the reaction PF2O* → PFO* + F* on Ru(0001) was studied in RPBE//rev-vdW-DF2 (remark: not checked against measurements), where its reaction energy with each species adsorbed separately equals 0.22 eV.